Calculated properties

[HSE06 on r2SCAN geometries] glassy InGaZnO₄, In atom (neighbours O at 2.09, 2.10, 2.18, 2.18 and 2.21 Å; nearest metal Zn at 3.26 Å; 4.86 Å from the defect) at an O vacancy (charge +1; the missing O was bonded to 2 In and 1 Ga; nearest metals In at 2.1 Å, In at 2.2 Å, Ga at 3.0 Å, In at 3.2 Å and Ga at 3.5 Å) (remark: a learned potential made the glass; it may ionize in a larger cell; this form is never the stable one in HSE06): s-orbital spin population in the atom's PAW sphere = 0.008 electrons, p component of the local spin magnetization in the PAW sphere = 0.005 electrons, local d spin magnetization in the PAW sphere = 0.001 electrons